When Sc2PdCu (Fm-3m) is calculated with MS-PBEl, the density of states within about 0.4 eV of the Fermi level is 0.657 states/eV per atom. We ran r²SCAN on Sn substituting for Al (site 3 of 3) in In3Al3P5Sb (Pm) (1 in 6) and found that its substitution energy is 2.06 eV. When tetragonal Ti-Cr-Co compound Ti2CrCo (No. 123) is calculated with r²SCAN+rVV10, the density of states within about 0.4 eV of the Fermi level is 0.903 states/eV per atom. We ran N12 on a tetragonal Zr-Ni-Al compound ZrNi5Al4(110) slab (No. 123) (6.1 Å thin film) (remark: doubtful: it includes the strain energy of another functional's geometry) and found that its surface energy is 1.90 J/m2. When an orthorhombic Hf-Zr-Sn compound HfZrSn(010) slab (No. 62) (9.6 Å thin film) is calculated with HISS+SOC, the work function is 4.22 eV. We ran r²SCAN on a neutral yttrium vacancy (site 1 of 2) in monoclinic calcium yttrium zirconium phosphide (CaY2ZrP4) (No. 10) (vs. pure elements, 32 atoms/cell) and found that its formation energy is 6.82 eV. When monoclinic platinum tantalum niobium telluride (PtTaNbTe6) (No. 8) is calculated with DFT-LDA (remark: doubtful: it includes the strain energy of another functional's geometry), the formation energy is -0.35 eV/atom. We ran DD-r²SCANH on orthorhombic cesium rubidium nickel chloride (CsRbNiCl5) (No. 44) and found that its largest spin moment on one atom is 1.209 μB. We ran HSE on a boron dopant on a carbon site (site 1 of 2) in trigonal dimolybdenum carbide (No. 162) (sublattice concentration 1/9) and found that its density of states within about 0.4 eV of the Fermi level is 0.477 states/eV per atom. We ran HSE06+D3(BJ) on orthorhombic TaNbWVS8 (No. 25) (remark: doubtful: it includes the strain energy of another functional's geometry) and found that its formation energy is -1.17 eV/atom. We ran r²SCAN on a tin dopant on an aluminum site (site 3 of 3) in monoclinic ordered Sc0.5Al0.5N (No. 12) (sublattice concentration 1/8) and found that its lattice constant a is 13.36 Å, its lattice constant b is 3.061 Å, its lattice constant c is 10.18 Å, its mean distance from the doped site to its 6 nearest neighbours is 2.180 Å and its change in volume per atom is 2.418 %. When orthorhombic Zn-Cu-Ag compound Zn2CuAg (No. 74) is calculated with HSE12, the density of states within about 0.4 eV of the Fermi level is 0.211 states/eV per atom. When a cadmium dopant on a silver site in orthorhombic silver nickel gallium fluoride (Ag2NiGaF8) (No. 65) (sublattice concentration 1/4) is calculated with GGA-PBEsol, the density of states within about 0.4 eV of the Fermi level is 0.417 states/eV per atom, the spin polarisation near the Fermi level is -20.27 %, the net spin moment of the cell is 3.473 μB and the largest spin moment on one atom is 1.713 μB. When a neutral silver vacancy (next to 11 Ag and 1 Pd) in tetragonal Pd-Ag compound PdAg8 (No. 139) (supercell size: 27 atoms, chemical potential limit: Pd-rich) is calculated with r²SCAN, the formation energy is 0.90 eV. When a chlorine dopant on a sulfur site (site 3 of 3) in monoclinic calcium sulfide (Ca6S5) (No. 12) (sublattice concentration 1/15) is calculated with r²SCAN, the lattice constant a is 6.950 Å, the lattice constant b is 12.04 Å, the lattice constant c is 6.943 Å, the mean distance from the doped site to its 6 nearest neighbours is 2.932 Å and the change in volume per atom is -0.271 %. We ran HSE on monoclinic copper gallium telluride (CuGa5Te8) (No. 5) and found that its calculated widest gap near the Fermi level is 0.858 eV and its calculated gap between filled and empty levels is 0.858 eV. We ran SevenNet-0+D3(BJ) (machine-learned potential) on Ba2SnGeO6 (P21) and found that its volume is 18.1 Å³/atom. When orthorhombic yttrium aluminum oxide (Y3AlO6) (No. 36) is calculated with HSE12, the calculated widest gap near the Fermi level is 6.603 eV and the calculated gap between filled and empty levels is 6.603 eV. When a lead dopant on a germanium site (site 1 of 2) in rhombohedral Ge3Te4 (No. 166) (sublattice concentration 1/12) is calculated with DFT-LDA (remark: doubtful: it includes the strain energy of another functional's geometry), the substitution energy is -0.11 eV. When a phosphorus dopant on an antimony site in cubic copper(I) hexafluoroantimonate (No. 225) (sublattice concentration 1/4) is calculated with r²SCAN, the substitution energy is -1.47 eV. We ran AM05 on a cobalt dopant on a silver site in CuAl2-type AgIn2 (sublattice concentration 1/8) (remark: doubtful: it includes the strain energy of another functional's geometry) and found that its substitution energy is 0.56 eV. We ran GGA-PBEsol on monoclinic Mg-Ag-Pb compound Mg5Ag6Pb (No. 12) and found that its calculated band gap is 0.00 eV. When tetragonal beryllium diphosphide (No. 92) is calculated with GGA-PBEsol, the formation energy is -0.32 eV/atom. When a vanadium dopant on a hafnium site in tetragonal Hf-Zr-Cu compound HfZr2Cu (No. 123) (sublattice concentration 1/8) is calculated with r²SCAN, the density of states within about 0.4 eV of the Fermi level is 0.879 states/eV per atom.